According to r2SCAN+rVV10, monoclinic Y4OsBr4 (C2/c) (evaluated at temperature T = 300 K) has a median group speed of heat-carrying modes in the direction of best heat conduction of 1.6 km s⁻¹ and a median lifetime of the phonons responsible for heat conduction along the easiest heat-flow direction of 9.3 ps.